Calculated properties

Co2AgAl (space group P-6m2); PET-OMat-S (machine-learned potential); shear modulus (Hill average): 53.04 GPa; Young's modulus (Hill average): 139.9 GPa; elastic constant C11: 208.0 GPa; elastic constant C12: 116.3 GPa; elastic constant C13: 70.94 GPa; elastic constant C33: 228.7 GPa